## ScNi3Ru3P4 (No. 174)
DFT-r2SCAN results
energy relative to the most stable decomposition products: 3 meV per atom
electronic DOS g(EF): 0.50 per eV per atom

## Cs3MgICl4 (No. 140)
r²SCAN+rVV10 results
self-trapping energy EST of a hole: 0.62 eV
ε_STH − ε_VBM: 1.27 eV

## KBeSb (No. 194), H_i
the study of a defect (r²SCAN+rVV10, against HSE06's band edges) results
formation energy of the defect with the Fermi level at mid-gap, under growth conditions that favour it: 0.88 eV

## lithium tellurate (Li2TeO4) (No. 15)
DFT (LDA) results
computed VBM–CBM gap: 2.59 eV

## Si: silicon with 3 C, 1 O and 1 H added, in charge state −1, structure 0299fc
Our DFT code (PBEsol) results
ΔE vs. initial structure: -1.61 eV

## lithium gallium diselenide (LiGaSe2) (No. 33)
r²SCAN+rVV10 results
computed VBM–CBM gap: 2.75 eV
measured: band gap 3.34 eV (single crystal, 298 K)

## LaNiGe (No. 62)
DFT-r2SCAN results
formation energy per atom: -0.70 eV atom⁻¹

## InP: InP with 1 Be, 1 Mg and 2 H added, and 2 In removed, structure 5a214f
Our DFT code (PBEsol) results
ΔE vs. initial structure: -0.59 eV

## Sr2MgF6 (No. 15)
DFT-r2SCAN results
calculated density: 3.85 g/cm^3
atomization energy per atom: 5.18 eV atom⁻¹

## 4-µm-thick layer of hexagonal (2H) carbon with a dopant density of 1 × 10^16 cm^-3
VASP (mBJ) results
voltage at breakdown: 1160 V
v_drift of electrons at breakdown: 1.45 10⁷ cm/s

## Au supported on Ir-covered Pd(111) under an external strain of −0.3%
RPBE results
d-band centre (εd): -3.58 eV
E_exch with layer 2 (minimum): 0.74 eV
U_diss: 1.61 V

## delafossite AgScO2 (R-3m)
DFT-HSE06 results
magnetic moment: 0.00 μ_B/atom